| formula | symmetry | case | experiment | theory | result |
|---|---|---|---|---|---|
| Sc5C | C2/m | - | - | PBEsol | lattice constant a 5.646 Å; unit-cell parameter b 3.258 Å; lattice constant c 13.63 Å; mass density 3.168 g/cm³; average nearest-neighbor distance 2.729 Å; mean interatomic distance between carbon and its 6 nearest neighbouring atoms 2.248 Å |
| BiTaO4 | Pnc2 | Ga substituting for Bi, 1 in 4 | - | HSE06 | lattice constant a 5.539 Å; unit-cell parameter b 5.046 Å; lattice constant c 5.723 Å; average distance from the dopant site to its 6 nearest neighbors 2.179 Å; volume change per atom -3.335 % |
| Sr3V2O8 | R-3m | Ti substituting for V, 1 in 4 | - | r2SCAN | lattice constant a 5.645 Å; lattice constant c 20.25 Å; average distance from the dopant site to its 4 nearest neighbors 1.803 Å; volume change per atom 1.341 % |
| RhNiAuIn | F-43m | Cd at the Au position (CdAu), 1 out of 8 | - | r2SCAN | lattice constant a 6.265 Å; average distance from the dopant site to its 8 nearest neighbors 2.710 Å; volume change per atom 0.249 % |
| Zr4Bi2Sb | I-42d | Sn at the Sb position (SnSb), 1 out of 4 | - | r2SCAN | lattice constant a 8.753 Å; lattice constant c 8.798 Å; average distance from the dopant site to its 8 nearest neighbors 3.001 Å; volume change per atom 0.011 % |
| TiSe2 | Fd-3m | - | TiSe2 (hexagonal, P-3m1): density = 5.26 g/cm³ | r2SCAN | lattice constant a 10.27 Å; mass density 5.047 g/cm³; average nearest-neighbor distance 2.560 Å; min. internuclear distance 2.560 Å |
| TaNb3P4 | Cm | - | - | r2SCAN | lattice constant a 11.92 Å; unit-cell parameter b 3.330 Å; lattice constant c 6.671 Å |
| L12 PdCu3 | Pm-3m | Sb at the Pd position (SbPd), 1 out of 8 | - | r2SCAN | lattice constant a 3.692 Å; average distance from the dopant site to its 12 nearest neighbors 2.665 Å; volume change per atom 1.625 % |
| Sb2SSeTe | Cm | - | - | HSE06+D3 | lattice constant a 20.33 Å; unit-cell parameter b 4.032 Å; lattice constant c 13.49 Å; mass density 5.652 g/cm³; average nearest-neighbor distance 2.709 Å; β (conventional cell) 129.8 ° |
| Y2Ni4GeSb3 | C222 | - | - | PBEsol | lattice constant a 6.007 Å; unit-cell parameter b 6.013 Å; lattice constant c 9.890 Å |
| MgCu2SnTe4 | I-42m | Bi substituting for Sn, 1 in 4 | - | r2SCAN | lattice constant a 6.242 Å; lattice constant c 12.45 Å; average distance from the dopant site to its 4 nearest neighbors 2.971 Å; volume change per atom 1.099 % |
| VWMoRu | F-43m | - | - | r2SCAN | lattice constant a 6.157 Å |